Calculated properties

Calculations on NbTaAl (Imma) with HSE06 yield a density of states within about 0.2 eV of the Fermi energy of 0.505 states/eV per atom.
Calculations on Ag2ZnPbTe4 (I-42m) with PBEsol yield a density of states within about 0.2 eV of the Fermi energy of 0.360 states/eV per atom.
With PBEsol, we obtain for PtNiCoAl3 (P4mm) a density of states within about 0.2 eV of the Fermi energy of 0.493 states/eV per atom, a Hill-averaged shear modulus G_H of 75.24 GPa, an E_VRH of 199.5 GPa, an elastic stiffness c11 of 262.9 GPa, an elastic stiffness c12 of 138.0 GPa and an elastic stiffness c13 of 171.6 GPa.
With r2SCAN, we obtain for barium magnesium copper phosphide (BaMgCu₂P₂) (P3̄m1) ((112̄0) biaxial strain, ε_∥ = +1%, ε_⊥ = 0) a density of states within about 0.2 eV of the Fermi energy of 0.084 states/eV per atom, a strain energy of 2.077 meV/atom and a half-trace of the in-plane stress tensor (compression negative) of 1.728 GPa.